Crystal & Symmetry & Case & Functional & Remark & Result \\
\hline
CH3I adspecies on the Al termination of RuAl(100) & - & - & detailed balance with unit sticking on rev-vdW-DF2 & this method missed its lab check on binding energies & log10 of the desorption rate constant in s⁻¹ (200 °C) 10.0; log10 of the desorption rate constant in s⁻¹ (300 °C) 10.7; log10 of the desorption rate constant in s⁻¹ (400 °C) 11.2 \\
romarchite (tin monoxide) & - & niobium on the tin site (Nb_Sn) & DFT-HSE06 & an unsure finite-size correction; less sure for a partly filled d or f shell; a charge may not be stable; this method missed its lab check & transition level above valence band (+2/+1) 0.20 eV; transition level below conduction band (+2/+1) 0.15 eV \\
monoclinic HfO2 & P21/c & interstitial N, net spin 0 μB at charge +1 and 1 μB at charge 0, in a metastable form at charge +1 & DD-r2SCAN & a lower electronic state was found; from an extrapolated curve; such values missed their lab check & relaxation energy (charge 0, from the geometry of charge +1) 5.18 eV \\
conversion of adsorbed CH2CHCHCH and adsorbed oxygen into adsorbed CH2CHCHC and adsorbed OH on Ru(10-11) & - & - & RPBE//rev-vdW-DF2 & not checked against measurements & reaction energy (each species adsorbed separately) -0.01 eV \\
the gas-phase reaction HfCp2Cl2 + Si(OH)3(Si(OH)3) → Hf(Si(OH)3)Cp2Cl + SiCl(OH)3 & - & second reactant: a molecular model of an oxygen vacancy, which is an Si-Si bond; surface modeled: silica & PW6B95-D3(BJ)//ωB97X-D3(BJ) & not checked against measurements & reaction enthalpy at 298 K 40.4 kJ/mol \\
amorphous In-Ga-Zn oxide (In:Ga:Zn = 1:1:4) & - & O atom (bonded to 4 Zn; 3.66 Å from the defect) at an O vacancy holding two H (charge +2; as one H on metal and a hydroxyl; the missing O was bonded to 4 Zn; nearest metals Zn at 2.0 Å, Zn at 2.3 Å, Zn at 2.3 Å, Zn at 2.3 Å and Zn at 3.5 Å) & DFT-r2SCAN & not checked against measurements; a learned potential made the glass; without the cell's charged background, about 0.2 eV higher per unit of positive charge; with the core hole its sign may differ & initial-state O 1s binding-energy shift (relative to its element's mean in the defect-free film) 0.01 eV; initial-state O 1s binding-energy shift (relative to the same atom without the defect) -0.27 eV \\
amorphous In2O3 & - & In atom (bonded to 5 O at 2.06 to 2.23 Å), defect-free, quenched sample 4 & r2SCAN with semicore states & such values missed their lab check, which had only other elements; a learned potential made the glass & quadrupole coupling C_Q of ¹¹⁵In 128 MHz \\
a-InGaZnO4 (cooling rate 270 K/ps) & - & O atom (bonded to 1 In, 2 Ga and 1 Zn; 3.56 Å from the defect) at an O vacancy holding two H (charge +2; as one H on metal and a hydroxyl; the missing O was bonded to 1 In, 1 Ga and 2 Zn; nearest metals Ga at 1.8 Å, In at 2.1 Å, Zn at 2.4 Å, Zn at 2.5 Å and In at 3.5 Å) & LAK on r2SCAN geometries & such values missed their lab check; a learned potential made the glass & quadrupole coupling C_Q of ¹⁷O 4.43 MHz \\